Compound & Symmetry & System & Functional & Remark & Result \\
\hline
TaIr & Pmma & Mg substituting for Ir (site 1 of 2), 1 in 12 & OFR2 & - & density of states within about 0.4 eV of the Fermi level 0.773 states/eV per atom \\
orthorhombic In2TeS & Ima2 & - & LDA & - & energy of formation -0.3 eV/atom \\
orthorhombic Al3In4N7 & Imm2 & - & r2SCAN & - & lattice constant a 3.317 Å; lattice constant b 23.60 Å; lattice constant c 4.705 Å; density 5.755 g/cm³; mean distance to the nearest neighbour 1.960 Å; mean distance from In to its 4 nearest neighbours 2.151 Å \\
trigonal Zn4Cd4S5Te3 & P3m1 & neutral Te monovacancy (V_Te) (next to 1 Cd and 3 Zn), 48-atom cell & HSE06 & - & computed widest gap near the Fermi level 0.775 eV; computed gap between filled and empty levels 0.775 eV \\
tetragonal IrMgGe (100) surface & P4/nmm & 12.2 Å film & LDA+SOC & doubtful: it includes the strain energy of another functional's geometry & surface energy 1.5 J/m2 \\
Si6C & R3m & S substituting for C (site 1 of 2), 1 in 8 & SevenNet-l3i5 (machine-learned potential) & - & substitution energy -1.7 eV \\
chromium(III) chloride & - & two-dimensional (2D) nanosheet & PBEsol & doubtful & mean electron mass 3.20 m_e \\
hexagonal AuYO2 & P63/mmc & - & HSE06@PBE & - & computed widest gap near the Fermi level 3.485 eV; computed gap between filled and empty levels 3.485 eV \\
monoclinic Bi8Se3 & C2/m & Cl-for-Se substitution (Cl_Se) (6-fold site), 1 in 9 & HSE06+D3(BJ) & doubtful: it includes the strain energy of another functional's geometry & substitution energy 0.0 eV \\
hexagonal Al4BaO7 & P63/m & - & r2SCAN-L & doubtful & hole mass (harmonic mean over directions) 3.858 m_e \\
hexagonal MnNb3Se6 & P6322 & I-for-Se substitution (I_Se), 1 in 24 & PET-OMat-S (machine-learned potential) & - & substitution energy 0.9 eV \\
monoclinic tungsten tetrachloride & C2/m & Te-for-Cl substitution (Te_Cl) (site 1 of 3), 1 in 24 & PBE0-1/3 & - & computed gap between filled and empty levels 2.202 eV; net spin moment of the cell 1 μB; largest spin moment on one atom 0.479 μB \\
tetragonal La2MgCa (110) surface & P4mm & 10.4 Å film & LDA & doubtful: it includes the strain energy of another functional's geometry & surface energy 0.8 J/m2 \\
delafossite silver indium oxide & - & Mn-for-In substitution (Mn_In), 1 in 7 & PBEsol & - & net spin moment of the cell 3.926 μB; largest spin moment on one atom 3.296 μB \\
rhombohedral Al2GaInO6 & R-3 & Ti-for-In substitution (Ti_In), 1 in 4 & HSE06 & doubtful: it includes the strain energy of another functional's geometry & substitution energy -3.8 eV \\
triclinic IrLi3O4 & P-1 & neutral O monovacancy (V_O) (next to 1 Ir and 5 Li), 32-atom cell & HSE06 & - & computed widest gap near the Fermi level 0.635 eV; computed gap between filled and empty levels 0.000 eV \\
Co2P2O7 & P21/c & - & HISS & not the ground state & largest spin moment on one atom 2.723 μB \\
LaRhPdGa2 & I-4m2 & Zn substituting for Ga, 1 in 10 & r2SCAN & - & substitution energy 0.6 eV \\
Nb2RuAl3 & P63/mmc & (10-10) surface, 13.4 Å film & r2SCAN & - & computed band gap 0.0 eV \\
tetragonal Sc5Se4S & I4/m & - & LDA & doubtful: it includes the strain energy of another functional's geometry & energy of formation -1.8 eV/atom \\
trigonal WTaS2Se2 & P3m1 & neutral S-on-Se antisite (S_Se) (next to 3 W), 24-atom cell, from the pure elements & PET-OMAD-S (machine-learned potential) & doubtful: it includes the strain energy of another functional's geometry & defect formation energy -0.4 eV \\
hexagonal Al3PdRh2Zr3 & P-62m & - & HSE06 & - & density of states within about 0.4 eV of the Fermi level 0.371 states/eV per atom \\
monoclinic Ge8SSe3Te4 & Pm & neutral Ge monovacancy (V_Ge) (site 5 of 8), 32-atom cell, from the pure elements & LDA & doubtful: it includes the strain energy of another functional's geometry & defect formation energy 0.9 eV \\
tetragonal ZnAg2SiO4 & I-4 & - & HSE06 & - & computed widest gap near the Fermi level 2.092 eV; computed gap between filled and empty levels 2.092 eV \\